At the r2SCAN level, tetragonal LiBaSF [P4/nmm] shows a computed smallest direct gap of 4.08 eV.
At the HSE06 level, orthorhombic NaCu2NbS4 [Ama2] shows a computed smallest direct gap of 2.62 eV.